Calculated properties

Task: estimate the HLE16 result for KNaTl2I4 [No. 10] (under uniaxial strain of +3% in the [100] direction, other dimensions fixed).
Answer: calculated lowest direct bandgap 4.446 eV

Task: estimate the vdW-DF-cx result for W2IrPt [Cmmm].
Answer: formation energy from the elements -0.24 eV atom⁻¹

Task: estimate the DFT-HSE06 result for CaMgAl [No. 74] (remark: without LO-TO splitting).
Answer: top zone-centre optical mode 328 cm-1

Task: estimate the DFT-HSE06 result for ScInGaAl [No. 47].
Answer: atomic volume 19.0 Å3/atom

Task: estimate the DFT-r2SCAN result for ZnCdSSe [No. 8] (-0.5% (001) biaxial strain) (remark: without LO-TO splitting).
Answer: top zone-centre optical mode 299 cm-1

Q: What does DFT-r2SCAN give for Li3InAl2Te6 [No. 82]?
A: The electron effective mass is 0.65 m_0.

Task: estimate the DFT-PBEsol result for BaMgAu2V2O8 [No. 147] (lattice parameters set to BaMgAg2V2O8 values) (remark: without LO-TO splitting).
Answer: top zone-centre optical mode 869 cm-1

Q: What does optB88-vdW give for CsRbInGaO4 [No. 82] (under 6 GPa)?
A: The atomic volume is 17.4 Å3/atom.

Task: estimate the DFT-PBEsol result for chalcopyrite silver gallium telluride.
Answer: formation energy from the elements -0.23 eV atom⁻¹
Measurements on it find a formation enthalpy of -0.3633 eV/atom.

Task: estimate the Stillinger-Weber (force field) result for CdZn6Se7 [No. 160] (remark: without LO-TO splitting).
Answer: top zone-centre optical mode 333 cm-1

Q: What does PET-OMat-S (machine-learned potential) give for TiNbMoZn [No. 99] (under uniaxial strain of -3% in the [001] direction, other dimensions fixed)?
A: The E(ε) − E(0) is 8.592 meV atom⁻¹ and the σ (uniaxial, tension positive) is -5.848 GPa.

Q: What does DFT-r2SCAN give for HfPt2Se4Te2 [P-3m1] (on the lattice of TiPt2Se4Te2) (remark: doubtful)?
A: The near-Fermi-level density of states (DOS, window half-width ≈ 0.2 eV) is 0.257 states/eV per atom.

Task: estimate the MS1 result for In2AlNAs2 [No. 119].
Answer: formation energy from the elements -0.12 eV atom⁻¹

Q: What does DFT-PBEsol give for AgCuZnAl [No. 216]?
A: The lowest ω_opt(Γ) (< 0 if imaginary) is 116.7 cm-1.

Q: What does DFT-HSE06 give for GaAlS3 [No. 161]?
A: The calculated lowest direct bandgap is 2.722 eV.

Task: estimate the rVV10 result for TaV5Rh2 [No. 115].
Answer: atomic volume 14.5 Å3/atom

Task: estimate the DFT-PBEsol result for ScMn2Si2 [I4/mmm] (on the lattice of DyMn2Si2).
Answer: net magnetization 0.70 Bohr magnetons per atom

Task: estimate the DFT-PBEsol result for WRu2Ni [No. 139] (lattice parameters set to WCo2Ni values) (remark: without LO-TO splitting).
Answer: top zone-centre optical mode 294 cm-1

Task: estimate the DFT-HSE06 result for LiZnAs (lithium zinc arsenide) [No. 129].
Answer: calculated lowest direct bandgap 1.686 eV
As measured, LiZnAs (F-43m) has a band gap of 1.5 eV (direct).

Q: What does DFT-r2SCAN give for Ag2ZnSiS2Se2 [No. 42]?
A: The calculated lowest direct bandgap is 1.156 eV.

Q: What does DFT-PBEsol give for LaPt4Ag [P-6m2]?
A: The bulk elastic modulus is 180 GPa.

Q: What does r2SCAN+D3(BJ) give for HfPt3S3Se5 [No. 6]?
A: The atomic volume is 21.7 Å3/atom.

Q: What does MACE-MPA-0 (machine-learned potential) give for TiRuAl [No. 189]?
A: The lowest ω_opt(Γ) (< 0 if imaginary) is 75.07 cm-1.

Task: estimate the MACE-MPA-0 (machine-learned potential) result for RbAuSeS2 [C2/c] (remark: doubtful: it relaxed to a cell whose proportions differ from the given one's by over 8%).
Answer: formation energy from the elements -0.45 eV atom⁻¹

Q: What does MACE-MPA-0 (machine-learned potential) give for Sn2SiGeSe6 [No. 146]?
A: The G_VRH is 14.42 GPa, the Hill-averaged Young's modulus is 39.28 GPa, the Γ-point frequency of the computational cell's topmost phonon branch is 227.3 cm-1, the SnGeSe3–SnSiSe3 mixing energy (R-3 endmembers as reference) is 6.396 meV atom⁻¹, the Poisson's ratio from the Hill-averaged bulk and shear moduli is 0.361 and the polycrystalline longitudinal elastic wave velocity v_l is 3.546 km/s.

Task: estimate the DFT-r2SCAN result for LiAuSi2 [P-6m2] (remark: without LO-TO splitting).
Answer: top zone-centre optical mode 719 cm-1

Q: What does PET-OMat-S (machine-learned potential) give for MgLi2SnSSe3 [No. 8]?
A: The G_VRH is 14.69 GPa, the Hill-averaged Young's modulus is 38.45 GPa, the Poisson's ratio from the Hill-averaged bulk and shear moduli is 0.309, the polycrystalline longitudinal elastic wave velocity v_l is 3.894 km/s, the transverse elastic wave velocity in the polycrystal is 2.047 km/s and the Debye temperature (elastic) is 232.4 K.

Q: What does DFT-PBEsol give for Hf2AlB6 [P6/mmm]?
A: The lowest ω_opt(Γ) (< 0 if imaginary) is 186.2 cm-1, the phonon-limited in-plane resistivity ρ_ab at 300 K is 7.696 μΩ·cm, the c-axis resistivity due to electron-phonon scattering at 300 K is 9.285 μΩ·cm, the electron-phonon mass enhancement parameter λ is 0.280 and the electron mean free path (EMFP) at 300 K is 18.74 nm.

Q: What does DFT-HSE06 give for La2S2Se [No. 71]?
A: The calculated lowest direct bandgap is 3.093 eV.

Task: estimate the MACE-MPA-0 (machine-learned potential) result for BaLaMnO4 [No. 107].
Answer: lowest ω_opt(Γ) (< 0 if imaginary) 45.30 cm-1

Task: estimate the DFT (LDA) result for K2CaPbBr6 [R3].
Answer: electron effective mass 0.72 m_0

Task: estimate the Stillinger-Weber (force field) result for ZnCdSe2 [P-4m2].
Answer: atomic volume 25.1 Å3/atom